First-principles data

ferroelectric orthorhombic ZrO2, Fe at an interstitial site, with the pure elements as reservoirs by HSE06 (remark: a lower state may be missing; a hybrid suits this metal reservoir poorly; not checked against measurements) => formation energy with Fermi level in mid gap 2.17 eV, most stable charge with Fermi level in mid gap 2 e, formation energy with Fermi level at valence band top (charge +4) -6.48 eV, formation energy with Fermi level at valence band top (charge +3) -5.42 eV, formation energy with Fermi level at valence band top (charge +2) -3.35 eV, formation energy with Fermi level at valence band top (charge +1) -0.30 eV
amorphous multicomponent oxide with In, Ga and Zn cations in a mole ratio of 10:1:1, In atom (bonded to 5 O; 3.10 Å from the defect) at interstitial H (charge -1; as H on metal; nearest metals In at 1.7 Å, Zn at 2.2 Å, Ga at 3.0 Å, In at 3.1 Å and In at 3.5 Å) by HSE06 on r2SCAN geometries (remark: such values missed their lab check, which had only other elements; a learned potential made the glass; usually not the lowest form at this charge; includes a lasting rearrangement of the glass) => quadrupole coupling C_Q of ¹¹⁵In 219 MHz
WN(0001)/w-Zn0.67Mg0.33O(0001)/WN(0001) junction in short circuit with W termination of both electrodes, 8 cation planes thick, ordered alloy with zigzag chains of the rarer cation, NiAs-type WN strained to fit the film, single domain, at the interface that the polarization points away from by r2SCAN+rVV10 (remark: not checked against measurements; an interface reacted) => distance from the film's outermost cations to the electrode's first plane 2.59 Å, buckling of the electrode's first plane 0.20 Å, Bader charge of the nearer half of the electrode 6.72 e/nm², mean Bader charge of the film's outermost O -1.27 e, greatest height of the film's O beyond its outermost cations 1.32 Å
dissociation of adsorbed SiH3CH3 into adsorbed CH3 and SiH3 on Si/Ti-terminated C54-TiSi2(131) (axis setting a < b < c) by rev-vdW-DF2 (remark: not checked against measurements) => reaction energy (each species adsorbed separately) -0.38 eV
α-quartz GeO2, complex formed by substitutional Si on the Ge site and substitutional Si on the Ge site, charge 0, C1 symmetry, local vibrational mode: the 2nd highest of 16 by RPBE at r2SCAN's lattice (remark: its lab check passed, but had no case like this) => harmonic wavenumber 995 cm-1
Al(N(CH3)2)(dmap) adsorbed on Al/Cu-terminated η2-CuAl(001) (axes b < c < a), dmap: 1-dimethylamino-2-propoxide by RPBE//rev-vdW-DF2 (remark: the same calculation in rev-vdW-DF2 missed its lab check) => formation energy (against Al(s), CH4(g), H2O(g), NH3(g) and H2(g)) 5.98 eV
Cl loss from NiCl2* to give NiCl* and Cl* on the Si-terminated (111) facet of NiSi2 already carrying 6.1 I adatoms per nm², 1.15 nm² cell by RPBE//rev-vdW-DF2 (remark: an adsorbed state may be short-lived; further bonds break past the saddle) => reverse activation barrier from the separately adsorbed products 0.41 eV
vacant Al site near the boundary between Al2O3 and Al0.25Ga0.75N(0001), 0.8 Å into the Al0.25Ga0.75N from interface 1, the Ga face, (0001), of Al0.25Ga0.75N against Al2O3, at a site bonded to 3 N + 1 O by r²SCAN (remark: one site in one model; the same calculation in HSE06 missed its lab check) => transition level above valence band of Al0.25Ga0.75N (-1/-2) 1.34 eV, transition level above valence band of Al0.25Ga0.75N (-2/-3) 1.90 eV
clean Pt(111), ordered monolayer of the carboxylic acid C7H6O2 (R-COOH → RCOO* + ½ H2, R = phenyl) by BEEF-vdW on rev-vdW-DF2 geometries (remark: not checked against measurements; a small difference, which magnifies errors) => reaction energy per added molecule (on going from 3.75 to 4.28 per nm², negative if favourable) 0.2 eV, reaction energy per added molecule (on going from 4.28 to 5.00 per nm², negative if favourable) -0.1 eV
near-interface V_Si at SiO2/4H-SiC(1-100), 5.5 Å into the 4H-SiC from interface 1, at a site bonded to 4 C by TASK (remark: one site in one model; the defect moves or rebonds away from this site; the same calculation in HSE06 missed its lab check) => transition level above valence band of 4H-SiC (+2/+1) 1.00 eV, transition level above valence band of 4H-SiC (+1/0) 1.90 eV, transition level above valence band of 4H-SiC (0/-1) 1.00 eV
amorphous In-Ga-O with In:Ga = 2:1, O atom (bonded to 3 In; to 2 In and 1 Ga without the defect; 3.33 Å from the defect) at an O vacancy holding two H (charge 0; as two H on metals; the missing O was bonded to 2 In and 2 Ga; nearest metals In at 1.9 Å, Ga at 2.1 Å, In at 2.1 Å, Ga at 2.9 Å and Ga at 3.4 Å) by r²SCAN (remark: such values missed their lab check; a learned potential made the glass; includes a lasting rearrangement of the glass) => quadrupole coupling C_Q of ¹⁷O -2.82 MHz, field-gradient asymmetry η 0.82
zinc blende AlN with Ca on 6.25% of the cation sites and compensating vacancies on 2.08% of the N sites, stress-free, one quasi-random Al45Ca3N47 cell by LDA (remark: not checked against measurements) => energy relative to the wurtzite phase 55.5 meV per formula unit
perovskite BaTiO3 with 1 Bi and 1 Na both substituting for Ba per 8 formula units, lowest arrangement found, stress-free, space group Cm by r2SCAN+rVV10 (remark: not checked against measurements; functionals give different space groups) => effective coordination number of Bi 5.2, largest displacement of Bi from its ideal site 0.68 Å, mean bond length of Na 2.625 Å, shortest bond of Na 2.500 Å, effective coordination number of Na 7.6, largest displacement of Na from its ideal site 0.56 Å
amorphous Ga-Zn-O with Ga:Zn = 1:2, O atom (bonded to 3 Zn; to 4 Zn without the defect; 3.97 Å from the defect) at an O vacancy with one H 3.9 Å away (charge -1; as H on metal; the missing O was bonded to 1 Ga and 3 Zn; the metals nearest to the vacant site are Zn at 1.5 Å, Zn at 1.6 Å, Zn at 1.8 Å, Zn at 2.0 Å and Zn at 3.3 Å) by r²SCAN (remark: such values missed their lab check; a learned potential made the glass; metals trap two of the electrons, and in HSE06 such forms are almost never as stable as charge +1) => quadrupole coupling C_Q of ¹⁷O 4.30 MHz, field-gradient asymmetry η 0.19
rhombohedral LaAlO3 (R-3c), N on O's site next to Si on Al's site, charge 0, atom: Si with 1 N at 1.79 Å and 5 O at 1.84 to 1.86 Å, part of the defect by HSE06 ΔSCF on r2SCAN geometries (remark: such values missed their lab check; the frozen core may make Si's shifts 10 to 20% too large) => core-level Si 2p binding-energy shift (relative to Si on Al's site at charge +1) -0.59 eV
single N2 molecule in an interstitial position in amorphous Ga2O3, mean over sites beside voids by HISS + transition-state theory with r2SCAN prefactors (remark: a learned potential made the glass; not checked against measurements; a lower hop is often missed; one hop doesn't show how mobile it is) => log10 of the lowest-barrier hop's rate per second (charge 0, N2 moves to another place, at 100 °C) -28.3, log10 of the lowest-barrier hop's rate per second (charge 0, N2 moves to another place, at 250 °C) -16.7, log10 of the lowest-barrier hop's rate per second (charge 0, N2 moves to another place, at 400 °C) -10.2